## cesium mercury plutonium bromide Cs2HgPuBr6 (No. 59)
r2SCAN+U results
E_hull: 129 meV per atom
mass density: 4.20 g/cm^3